Computed values

Crystal; Space group; Theory; Tensile strain at maximum stress [%]; Theoretical tensile strength along c [GPa]
TaOsIr; Cmcm; r²SCAN; 20; 47.3